Calculated properties

Formula & Case & Functional & Remark & Result \\
\hline
clean Ru(0001) & reaction Hf(MeCp)2Me(OMe) → C14H19HfO* + H* (by C-H scission; Hf(MeCp)2Me(OMe) = methoxo(methyl)bis(methylcyclopentadienyl)hafnium) at a full inhibitor layer of bis(dimethylamino)dimethylsilane (bound by SiMe2(NMe2)2 → SiC6H17N2* + ½ H2; 1.9 per nm²), 1.57 nm² cell, gas at 10 Pa & transition-state theory on r2SCAN+rVV10 & not checked against measurements; assumes that the H is carried off; the inhibitors move aside, over an unknown barrier; with estimated vibrations & log10 of the net rate per site in s⁻¹, ignoring competing reactions (150 °C) -12.3; log10 of the net rate per site in s⁻¹, ignoring competing reactions (250 °C) -10.8; log10 of the net rate per site in s⁻¹, ignoring competing reactions (350 °C) -9.8 \\
non-crystalline InGaZnO$_4$ formed by cooling at 3 kelvin per picosecond & Ga atom (bonded to 4 O; 3.76 Å from the defect) at an O vacancy holding one H (charge +1; as H on metal; the missing O was bonded to 2 Ga and 1 Zn; nearest metals Ga at 1.7 Å, Zn at 1.8 Å, Ga at 2.1 Å, Zn at 3.6 Å and In at 3.6 Å) & LAK on r2SCAN geometries & such values missed their lab check; a learned potential made the glass; includes a lasting rearrangement of the glass & quadrupole coupling C_Q of ⁷¹Ga -24.6 MHz \\